Q: What does r2SCAN+SOC give for a neutral Pd-site vacancy (VPd) (site 1 of 4) in intermetallic HfPd9Sn2 (P4/mmm, tetragonal) (vs. pure elements, 24 atoms/cell) (remark: doubtful: it includes the strain energy of another functional's geometry)?
A: The E_f is 2.20 eV.